Calculations on a Br atom (bonded to 2 Zn of the surface) of reacted HBr (split into Br (on Zn) and H (on O)) on adsorbate-free wurtzite-type ZnO(10-10) (coverage = 0.75/nm2) with PBEsol ΔSCF on r²SCAN+rVV10 geometries (remark: its lab check passed, but had no case like this; other products may be lower) yield a core-level Br 3d5/2 binding energy (from the vacuum level of the adsorbate-free surface, calibrated to one measured line) of 74.19 eV.
Calculations on a Br atom (in Br3Ti; bonded to Ti) of reacted TiBr4 (split into Br3Ti (on Ir and O) and Br (on Ir)) on Ir(111), with a quarter layer of O in fcc hollows (2×2) (coverage 0.98 per nm²) with PBEsol ΔSCF on r²SCAN+rVV10 geometries (remark: its lab check passed, but had no case like this; other products may be lower) yield a core-level Br 3d5/2 binding energy (from the Fermi level, calibrated to one measured line) of 68.07 eV.
Calculations on a Br atom (bonded to H, and to Zr of the surface) of intact adsorbed HBr on clean (-111)-oriented monoclinic ZrO$_{2}$ surface (coverage = 0.75/nm2) with PBEsol ΔSCF on r²SCAN+rVV10 geometries (remark: its lab check passed, but had no case like this; at best metastable, as a reacted form is lower) yield a core-level Br 3d5/2 binding energy (from the vacuum level of the adsorbate-free surface, calibrated to one measured line) of 76.67 eV.
With r²SCAN ΔSCF on r²SCAN+rVV10 geometries, we obtain for a Br atom (bonded to Si of the surface; one of 2 alike) of reacted Br2 (split into 2 × Br (on Si)) on hydrogen-passivated Si(111) surface with one H per outermost Si atom (coverage = 0.87/nm2) (remark: its lab check passed, but had no case like this; other products may be lower) a core-level Br 3d5/2 binding energy (from the vacuum level of the adsorbate-free surface, calibrated to one measured line) of 73.96 eV.